Computed values

With r2SCAN meta-GGA, we obtain for Al substituting for Cd in Mg2CdZnSe4 (space group P3m1) (1 in 4) a lattice parameter a of 4.192 Å, a c of 13.66 Å, an average distance from the dopant site to its 4 nearest neighbors of 2.435 Å and a per-atom volume change ΔV/V0 of -0.200 %. Calculations on TaPtSe2Te2 (space group P-3m1) with r²SCAN+rVV10 yield a lattice parameter a of 3.711 Å and a c of 12.35 Å. Calculations on a Pb_Ag center in chalcopyrite silver aluminum disulfide (space group I-42d) (on 1 of 8 sublattice sites) with r2SCAN meta-GGA yield a lattice parameter a of 5.866 Å, a c of 10.14 Å, an average distance from the dopant site to its 4 nearest neighbors of 2.824 Å and a per-atom volume change ΔV/V0 of 2.731 %. With r2SCAN meta-GGA, we obtain for a Tl_Sn center in SnGe3Te4 (space group R3m) (on 1 of 4 sublattice sites) a lattice parameter a of 8.481 Å, a c of 11.55 Å, an average distance from the dopant site to its 6 nearest neighbors of 3.178 Å and a per-atom volume change ΔV/V0 of 0.842 %. Calculations on BaSrPd2Ga2 (space group P-3m1) with r2SCAN meta-GGA yield a lattice parameter a of 4.396 Å and a c of 9.234 Å. Calculations on Y3Rh4In7 (space group P-1) with r2SCAN meta-GGA yield a lattice parameter a of 4.417 Å, a b-axis length of 8.367 Å and a c of 9.111 Å. Calculations on In substituting for Ge in GeO2 (space group Ama2) (1 in 12) with HSE06 hybrid DFT yield a lattice parameter a of 8.760 Å, a b-axis length of 9.214 Å, a c of 5.167 Å, an average distance from the dopant site to its 4 nearest neighbors of 2.052 Å and a per-atom volume change ΔV/V0 of 3.550 %. Calculations on copper germanium selenide (space group Cm) with GGA-PBEsol yield a lattice parameter a of 6.767 Å, a b-axis length of 11.66 Å and a c of 3.974 Å. Calculations on Y3MoC3 (space group Cmcm) with r2SCAN meta-GGA yield a lattice parameter a of 8.826 Å, a b-axis length of 10.57 Å and a c of 5.156 Å. With r2SCAN meta-GGA, we obtain for a Nb_Pd center in cubic palladium diselenide (on 1 of 8 sublattice sites) a lattice parameter a of 6.238 Å, an average distance from the dopant site to its 6 nearest neighbors of 2.578 Å and a per-atom volume change ΔV/V0 of 0.050 %. Calculations on an Al_Mg center (site 3 of 3) in Mg5Pd4Sn (space group P4/mmm) (on 1 of 20 sublattice sites) with r2SCAN meta-GGA yield a lattice parameter a of 3.126 Å, a c of 17.68 Å, an average distance from the dopant site to its 4 nearest neighbors of 2.521 Å and a per-atom volume change ΔV/V0 of -0.102 %. Calculations on a Zn_Ge center (site 2 of 2) in 4H-germanium (space group P63/mmc) (on 1 of 32 sublattice sites) with r2SCAN meta-GGA yield a lattice parameter a of 3.988 Å, a c of 13.23 Å, an average distance from the dopant site to its 4 nearest neighbors of 2.428 Å and a per-atom volume change ΔV/V0 of -0.104 %.